{"compound": "hafnium gallium phosphide Hf₄GaP", "space_group": "I422", "method": "r²SCAN", "R(450 nm) [%]": 46, "R(550 nm) [%]": 46, "R(633 nm) [%]": 48, "R(650 nm) [%]": 49}